Calculations on C6H14F4N2O2Zr in P-1, no. 2 with r2SCAN+rVV10 yield a mean net atomic charge of N from Bader analysis of -1.32 e, a mean net atomic charge of H from Bader analysis of 0.08 e, a mean net atomic charge of Zr from Bader analysis of 2.84 e, a mean net atomic charge of C from Bader analysis of 0.70 e, a mean net atomic charge of O from Bader analysis of -1.27 e and a mean net atomic charge of F from Bader analysis of -0.76 e.
Calculations on Ce2Ni21B6 in Fm-3m with r2SCAN yield a mean net atomic charge of Ce from Bader analysis of 1.21 e, a mean net atomic charge of Ni from Bader analysis of -0.02 e and a mean net atomic charge of B from Bader analysis of -0.33 e.
Calculations on intermetallic La3RhAg2In3 in P-62m, no. 189 with r2SCAN yield a mean net atomic charge of La from Bader analysis of 1.38 e, a mean net atomic charge of Rh from Bader analysis of -1.21 e, a mean net atomic charge of Ag from Bader analysis of -1.08 e and a mean net atomic charge of In from Bader analysis of -0.25 e.
Calculations on Zr4NiSi in P4/mcc with r2SCAN yield a mean net atomic charge of Zr from Bader analysis of 0.79 e, a mean net atomic charge of Ni from Bader analysis of -1.52 e and a mean net atomic charge of Si from Bader analysis of -1.64 e.
Calculations on the magnesium rhodium zinc phosphide Mg2Rh5ZnP2 in P4/mbm, no. 127 with r2SCAN yield a mean net atomic charge of Mg from Bader analysis of 1.65 e, a mean net atomic charge of Rh from Bader analysis of -0.62 e, a mean net atomic charge of Zn from Bader analysis of 0.27 e and a mean net atomic charge of P from Bader analysis of -0.23 e.
With r2SCAN+rVV10, we obtain for C10H20N4O4S in P-1, no. 2 a mean net atomic charge of C from Bader analysis of 0.61 e, a mean net atomic charge of H from Bader analysis of 0.22 e, a mean net atomic charge of O from Bader analysis of -1.27 e, a mean net atomic charge of N from Bader analysis of -1.33 e and a mean net atomic charge of S from Bader analysis of -0.04 e.
With r2SCAN+U, we obtain for CoCr2GeO6 in R3, no. 146 a mean net atomic charge of Co from Bader analysis of 1.41 e, a mean net atomic charge of Cr from Bader analysis of 1.88 e, a mean net atomic charge of Ge from Bader analysis of 2.49 e and a mean net atomic charge of O from Bader analysis of -1.28 e.
With r2SCAN, we obtain for intermetallic Ni5In3Sn2 in Cmcm, no. 63 a mean net atomic charge of Ni from Bader analysis of -0.34 e, a mean net atomic charge of In from Bader analysis of 0.34 e and a mean net atomic charge of Sn from Bader analysis of 0.35 e.
Calculations on C3H5N3O8 in Cmc2_1, no. 36 with r2SCAN+rVV10 yield a mean net atomic charge of C from Bader analysis of 0.37 e, a mean net atomic charge of H from Bader analysis of 0.13 e, a mean net atomic charge of O from Bader analysis of -0.50 e and a mean net atomic charge of N from Bader analysis of 0.75 e.
With r2SCAN+rVV10, we obtain for Pb3GeBr8 in R-3m, no. 166 a mean net atomic charge of Pb from Bader analysis of 1.17 e, a mean net atomic charge of Ge from Bader analysis of 1.02 e and a mean net atomic charge of Br from Bader analysis of -0.57 e.
With r2SCAN, we obtain for TcOF2 in Pnna, no. 52 a mean net atomic charge of Tc from Bader analysis of 2.22 e, a mean net atomic charge of O from Bader analysis of -0.90 e and a mean net atomic charge of F from Bader analysis of -0.66 e.
With r2SCAN+U+rVV10, we obtain for K2Co2Cl7 in P21 a mean net atomic charge of K from Bader analysis of 0.87 e, a mean net atomic charge of Co from Bader analysis of 1.28 e and a mean net atomic charge of Cl from Bader analysis of -0.61 e.
With r2SCAN, we obtain for LiRu3O8 in P21/c a mean net atomic charge of Li from Bader analysis of 0.91 e, a mean net atomic charge of Ru from Bader analysis of 2.15 e and a mean net atomic charge of O from Bader analysis of -0.92 e.
With r2SCAN, we obtain for the yttrium plutonium arsenide YPuAs2 in R-3m, no. 166 a mean net atomic charge of Y from Bader analysis of 1.82 e, a mean net atomic charge of Pu from Bader analysis of 1.56 e and a mean net atomic charge of As from Bader analysis of -1.69 e.
Calculations on intermetallic BaPtGa2 in Cmcm, no. 63 with r2SCAN yield a mean net atomic charge of Ba from Bader analysis of 1.24 e, a mean net atomic charge of Pt from Bader analysis of -1.43 e and a mean net atomic charge of Ga from Bader analysis of 0.09 e.
With r2SCAN, we obtain for Sr2Zn4InGe3 in P-4m2 a mean net atomic charge of Sr from Bader analysis of 1.38 e, a mean net atomic charge of Zn from Bader analysis of 0.00 e, a mean net atomic charge of In from Bader analysis of -0.13 e and a mean net atomic charge of Ge from Bader analysis of -0.87 e.
With r2SCAN+rVV10, we obtain for C11H8N2 in Fdd2, no. 43 a mean net atomic charge of C from Bader analysis of 0.18 e, a mean net atomic charge of H from Bader analysis of 0.09 e and a mean net atomic charge of N from Bader analysis of -1.33 e.
Calculations on the lanthanum copper selenide La3CuSe6 in P2_1/m, no. 11 with r2SCAN+rVV10 yield a mean net atomic charge of La from Bader analysis of 1.83 e, a mean net atomic charge of Cu from Bader analysis of 0.32 e and a mean net atomic charge of Se from Bader analysis of -0.97 e.
With r2SCAN+rVV10, we obtain for the magnesium tin antimonide MgSnSb in Cm, no. 8 a mean net atomic charge of Mg from Bader analysis of 1.53 e, a mean net atomic charge of Sn from Bader analysis of 0.11 e and a mean net atomic charge of Sb from Bader analysis of -1.65 e.
With r2SCAN, we obtain for intermetallic La3Ag2Zn2 in Immm, no. 71 a mean net atomic charge of La from Bader analysis of 1.20 e, a mean net atomic charge of Ag from Bader analysis of -1.19 e and a mean net atomic charge of Zn from Bader analysis of -0.61 e.
With r2SCAN+rVV10, we obtain for the gold fluoride AuF3 in P6_122, no. 178 a mean net atomic charge of Au from Bader analysis of 1.59 e and a mean net atomic charge of F from Bader analysis of -0.53 e.
With r2SCAN, we obtain for intermetallic VPt4Zn3 in P4/mmm, no. 123 a mean net atomic charge of V from Bader analysis of 1.23 e, a mean net atomic charge of Pt from Bader analysis of -0.79 e and a mean net atomic charge of Zn from Bader analysis of 0.64 e.
Calculations on Fr2RbInI6 in Fm-3m with r2SCAN+rVV10 yield a mean net atomic charge of Fr from Bader analysis of 0.87 e, a mean net atomic charge of Rb from Bader analysis of 0.79 e, a mean net atomic charge of In from Bader analysis of 1.28 e and a mean net atomic charge of I from Bader analysis of -0.64 e.
Calculations on the strontium osmium oxide Sr3Os2O10 in C2/m, no. 12 with r2SCAN yield a mean net atomic charge of Sr from Bader analysis of 1.68 e, a mean net atomic charge of Os from Bader analysis of 2.67 e and a mean net atomic charge of O from Bader analysis of -1.04 e.